First-principles data

ωB97M-V//r²SCAN+rVV10 run on methylated amorphous SiO2 (a model of SiOCH), with 2.8 Si-CH3 and 1.4 OH per nm², reaction Ru(tmm)(CO)3 → Ru(tmm)(CO)2* + CO (Ru(tmm)(CO)3 = tricarbonyl(trimethylenemethane)ruthenium) at a full inhibitor layer of bis(dimethylamino)dimethylsilane (bound by SiMe2(NMe2)2 + H* → SiC4H12N* + C2H7N; 0.7 per nm²), 1.45 nm² cell (remark: not checked against measurements; a spectator ligand has slipped on or left its metal; from a constrained structure, not a true saddle; one patch of a glass that a learned potential made; the constraint may raise the top; the slab may have a lower form; the true top may be higher) finished: ΔE_TS (vs. separated reactants) = 1.59 eV, ΔE‡ (from the adsorbed state) = 2.22 eV, change in transition-state energy on inhibition, inhibited minus uninhibited, most favourable site on each surface = 0.48 eV
transition-state theory on rev-vdW-DF2//r²SCAN+rVV10 run on TiN(111), with a full layer of O in the places of the next N, and H on one O in three, carrying the product of O-H* + Ru(tmm)(CO)3 → O-Ru(CO)3(tmm·H)*, reaction Ru(CO)3(tmm·H)* + H2 → RuH(CO)3(tmm·H)* + H* (with that H on an atom that held the fragment), 0.93 nm² slab cell, gas phase at 10 Pa (remark: not checked against measurements; from a constrained structure, not a true saddle; the precursor's own reaction is doubtful; the reference surface relaxed to a lower form; with estimated vibrations) finished: log10 of the surface reaction rate constant relative to the adsorbed state, k in s⁻¹, T = 250 °C = 7.3
transition-state theory on HSE06-D3(BJ)//r²SCAN+rVV10 run on amorphous HfO2 with 6.7 OH per nm², carrying the product of O-H* + Ru(cymene)(chd) → O-Ru(cymene)(chd·H)*, reaction Ru(cymene)(chd·H)* + H2 → Ru(chd·H)(H2)* + cymene (with the co-reactant's H-H bond parted), 1.19 nm² cell, gas at 10 Pa (remark: not checked against measurements; a lower path may exist; a structure isn't fully relaxed; crowded by its periodic images; one patch of a glass that a learned potential made; the saddle may be that of another motion; with estimated vibrations) finished: log10 of the surface reaction rate constant relative to the adsorbed state, k in s⁻¹, T = 250 °C = 0.7
transition-state theory on r²SCAN+rVV10 run on clean tungsten (110) surface, MoCl5 adsorbed on a full inhibitor layer of benzoic acid (bound by PhCOOH → C7H5O2* + ½ H2; 2.0 per nm²), less one molecule per cell,, 1.48 nm² slab cell, gas phase at 10 Pa (remark: not checked against measurements; with estimated vibrations) finished: log10 θ_eq of the intact molecule at 400 °C, neglecting reactions = 0.0
optB88-vdW//r²SCAN+rVV10 run on clean molybdenum (110) surface, reaction [C6H13S]* + MoCl5 → Cl* + [C6H13S]MoCl4* at a full inhibitor layer of hexanethiol (bound by HexSH → C6H13S* + ½ H2; 5.9 per nm²), less one molecule per cell,, A = 1.54 nm² per cell (remark: not checked against measurements; the reference layer relaxed to a lower form) finished: energy of the adsorbed products relative to the separated reactants = -3.94 eV
transition-state theory on r²SCAN+rVV10 run on clean copper (111) surface, reaction AlMe2(OiPr) → AlMe(OiPr)* + Me* (AlMe2(OiPr) = isopropoxodimethylaluminium) at a full inhibitor layer of acetylacetone (enol) (bound by Hacac → C5H7O2* + ½ H2; 2.7 per nm²), 1.48 nm² slab cell, gas phase at 10 Pa (remark: not checked against measurements; from a constrained structure, not a true saddle; the inhibitors move aside, over an unknown barrier; the top may be a constrained point on the way into the layer; with estimated vibrations) finished: log10 of the surface reaction rate constant relative to the adsorbed state, k in s⁻¹, T = 250 °C = 1.9
transition-state theory on rev-vdW-DF2//r²SCAN+rVV10 run on a-Al₂O₃ (7.2 OH/nm²) bearing O-Co(C₅H₅)* formed by O-H* + Cp2Co → O-Co(C₅H₅)* + CpH, reaction Co(C5H5)* + H2 → CoH(C5H5)* + H* (with that H on an atom that held the fragment), 1.11 nm² slab cell, gas phase at 10 Pa (remark: not checked against measurements; includes a rearrangement of the surface; its electronic state is in doubt; one patch of a glass that a learned potential made; the precursor's own reaction is doubtful; the product can fall back, so it assumes a further step that takes 1 s; the product is barely a minimum; the reference surface isn't in its lowest form; the slab has a lower form; with estimated vibrations) finished: base-10 logarithm of the per-site net rate in s⁻¹ at 150 °C, assuming no competing reactions = -15.6, base-10 logarithm of the per-site net rate in s⁻¹ at 250 °C, assuming no competing reactions = -15.0, base-10 logarithm of the per-site net rate in s⁻¹ at 350 °C, assuming no competing reactions = -14.5, base-10 logarithm of the per-site net rate in s⁻¹ at 450 °C, assuming no competing reactions = -14.2
rev-vdW-DF2//r²SCAN+rVV10 run on clean ruthenium (0001) surface, reaction [C8H18O3P]H* + Ru(EtCp)2 → [C8H18O3P]Ru(EtCp)* + EtCpH (Ru(EtCp)2 = bis(ethylcyclopentadienyl)ruthenium) at a full inhibitor layer of octylphosphonic acid (bound by OctPO3H2 → PC8H18O3* + ½ H2; 5.7 per nm²), less one molecule per cell,, A = 1.57 nm² per cell (remark: not checked against measurements; a higher saddle may lie on the way; an inhibitor lifts off the surface, over an unknown barrier; an unconfirmed saddle; the reference layer relaxed to a lower form) finished: ΔE_TS (vs. separated reactants) = 2.82 eV, ΔE‡ (from the adsorbed state) = 3.43 eV
transition-state theory on r²SCAN+rVV10 run on amorphous Si₃N₄ film surface with NH₂ and NH site densities of 4.3 and 4.3 nm⁻², respectively, reaction N-H* + Ru(EtCp)2 → N-Ru(EtCp)* + EtCpH (Ru(EtCp)2 = bis(ethylcyclopentadienyl)ruthenium) at a full inhibitor layer of pinacolborane (bound by HBpin + H* → BC6H12O2* + H2; 1.7 per nm²), less one molecule per cell,, 1.16 nm² slab cell, gas phase at 10 Pa (remark: not checked against measurements; its edge-sharing tetrahedra may be unusually reactive; one patch of a glass that a learned potential made; the slab has a lower form; with estimated vibrations) finished: Arrhenius activation energy of the reaction from the adsorbed state at 250 °C = 2.29 eV, lg(A/s⁻¹) for the forward reaction of the adsorbed reactant, T = 250 °C = 12.9, log10 of the surface reaction rate constant relative to the adsorbed state, k in s⁻¹, T = 250 °C = -9.2, log10 of the reverse rate constant in s⁻¹ at 250 °C = 11.1, −k_B d ln k_des/d(1/T) of the gaseous product at 250 °C = 0.98 eV, log10 of the product desorption prefactor in s⁻¹ (250 °C) = 18.4
transition-state theory on ωB97M-V//r²SCAN+rVV10 run on H–Si(110) (every top-layer Si singly H-terminated), reaction Si-H* + Ge2H6 → Si-GeH2(GeH3)* + H2, 1.25 nm² slab cell, gas phase at 10 Pa (remark: r2SCAN+rVV10 missed its lab check on sticking probabilities; a lower path may exist; with estimated vibrations) finished: base-10 logarithm of the per-site net rate in s⁻¹ at 150 °C, assuming no competing reactions = -30.3, base-10 logarithm of the per-site net rate in s⁻¹ at 250 °C, assuming no competing reactions = -24.3, base-10 logarithm of the per-site net rate in s⁻¹ at 350 °C, assuming no competing reactions = -20.1, base-10 logarithm of the per-site net rate in s⁻¹ at 450 °C, assuming no competing reactions = -17.1